DFT results

compound; symmetry; method; remark; result
ordered Cd0.5Hg0.5Se0.5Te0.5; P3m1; DFT-PBEsol; without LO-TO splitting; ω_max(Γ) 171 cm^-1
Sr4ZnAu; P4/mmm; DFT-PBEsol; -; volume 36.7 Å³ per atom